First-principles data

Task: estimate the PBEsol + transition-state theory with r2SCAN vibrations result for the Cu adatom on fcc Cu(311) (ideal cut) (remark: the same calculation in r2SCAN missed its lab check).
Answer: log10 of the defect's own diffusion coefficient in cm²/s at 300 °C (along [0-11]) -5.5, log10 of the surface mass-transport diffusivity δD in cm³/s at 100 °C (along [0-11]) -18.3, log10 of the surface mass-transport diffusivity δD in cm³/s at 300 °C (along [0-11]) -15.5 and log10 of the surface mass-transport diffusivity δD in cm³/s at 400 °C (along [0-11]) -14.7

Task: estimate the RPBE + transition-state theory with r2SCAN vibrations result for the silicon adatom on the silicon-terminated (110) face of B20-phase RhSi (most stable termination, unreconstructed) (remark: the same calculation in r2SCAN missed its lab check on pure metals' adatoms).
Answer: log10 of the defect's own diffusion coefficient in cm²/s at 300 °C (across [001]) -8.8, log10 of the surface mass-transport diffusivity δD in cm³/s at 100 °C (across [001], stoichiometric crystal) -29.0, log10 of the surface mass-transport diffusivity δD in cm³/s at 300 °C (across [001], stoichiometric crystal) -22.1 and log10 of the surface mass-transport diffusivity δD in cm³/s at 400 °C (across [001], stoichiometric crystal) -20.1

Task: estimate the r2SCAN + transition-state theory with r2SCAN vibrations result for a missing Ti atom in titanium disilicide (Cmcm) (remark: this method missed its lab check on diffusion in compounds; a lower path may exist).
Answer: log10 of the defect's own diffusion coefficient in cm²/s at 300 °C (along b) -54.9

Task: estimate the r2SCAN + transition-state theory with r2SCAN vibrations result for a surface Al vacancy on Al-terminated Al₄Ca(112) (I4/mmm phase) (most stable termination, unreconstructed) (remark: this method missed its lab check on pure metals' adatoms; a lower path may exist; uses lower magnetic states in which it wasn't relaxed).
Answer: log10 of the defect's own diffusion coefficient in cm²/s at 300 °C (across [-110]) -10.6, log10 of the surface mass-transport diffusivity δD in cm³/s at 100 °C (across [-110], stoichiometric crystal) -35.2, log10 of the surface mass-transport diffusivity δD in cm³/s at 300 °C (across [-110], stoichiometric crystal) -25.5 and log10 of the surface mass-transport diffusivity δD in cm³/s at 400 °C (across [-110], stoichiometric crystal) -22.8

Q: What does r2SCAN + transition-state theory with r2SCAN vibrations give for a vacant Ir site on the Ir/Si-terminated (010) facet of IrSi (structure type MnP) (ideal truncation of the bulk crystal) (remark: this method missed its lab check on pure metals' adatoms; the perfect crystal would probably distort at 0 K; a lower path may exist; this ideal face wouldn't be stable in equilibrium; the crystal distorts easily, so it may depend on the cell)?
A: The log10 of the defect's own diffusion coefficient in cm²/s at 300 °C (across [100]) is -24.4.

Q: What does RPBE + transition-state theory with r2SCAN vibrations give for titanium–silicon divacancy in titanium monosilicide (Pnma) (remark: the same calculation in r2SCAN missed its lab check on diffusion in compounds)?
A: The log10 of the defect's own diffusion coefficient in cm²/s at 300 °C (along c) is -17.5.

Q: What does r2SCAN + transition-state theory with r2SCAN vibrations give for a native Si interstitial in osmium monosilicide (Pm-3m) (remark: this method missed its lab check on diffusion in compounds; the barrier is too low for transition-state theory; uses lower magnetic states in which it wasn't relaxed)?
A: The log10 of the defect's own diffusion coefficient in cm²/s at 300 °C is -3.8.

Task: estimate the RPBE + transition-state theory with r2SCAN vibrations result for a native Al interstitial in niobium trialuminide (I4/mmm) (Strukturbericht D0_22) (remark: the same calculation in r2SCAN missed its lab check on diffusion in compounds).
Answer: log10 of the defect's own diffusion coefficient in cm²/s at 300 °C (in the basal plane) -11.0